First-principles data

We ran DFT (r2SCAN) on Mg4CuGa in I422 (-1.5% biaxial strain in the (100) plane) and found that its length of lattice vector c is 5.096 Å, its mass density is 3.415 g/cm^3, its average nearest-neighbor distance is 2.709 Å, its minimum distance from Cu to its nearest neighbors is 2.548 Å, its first-shell Cu bond distance (max.) is 2.804 Å and its ε_⊥ (normal to the (100) plane) is 2.029 %.

When ordered CdSe0.25Te0.75 in P4/mmm is calculated with HISS (remark: without LO-TO splitting), the highest Γ-point phonon frequency is 144 1/cm.

When Cu3Al in P4/mmm is calculated with WC+SOC, the near-Fermi-level density of states (DOS, window half-width ≈ 0.4 eV) is 0.297 states/eV per atom.

When BaMgAu2 in R-3m is calculated with hybrid DFT (HSE06) (remark: without LO-TO splitting), the highest Γ-point phonon frequency is 237 1/cm.

We ran DFT (PBEsol) on In2SnS in I-42d (+2.25% uniaxial strain along [110]) and found that its cell volume per atom is 30.8 Å3/atom.

When Nb5Mo3 in P4/mmm (at 6 GPa) is calculated with HSE12s, the calculated bandgap energy is 0.00 eV.

We ran DFT (PBEsol) on RbGaPH in P63mc and found that its cell volume per atom is 21.0 Å3/atom.

When VW2NbSi8 in P4/mmm is calculated with PET-OMat-S (machine-learned potential), the lowest optical-branch frequency at the BZ center (negative for an imaginary mode) is 83.39 1/cm.